Simulation summary

We ran HSE06 on Ga2KF7 [Cmmm, orthorhombic] (on the lattice of KSc2F7) and found that its calculated smallest direct gap is 5.179 eV.